How well do first-principles methods describe hatchite (TlAgPbAs2S5)?

### Density
| source | value | notes |
|---|---|---|
| experiment | 5.8 g/cm³ | hatchite, calculated from X-ray cell |
| r²SCAN | 5.55 g/cm³ | calculated |
| r2SCAN+rVV10 | 5.78 g/cm³ | calculated |
| r2SCANh | 5.55 g/cm³ | calculated |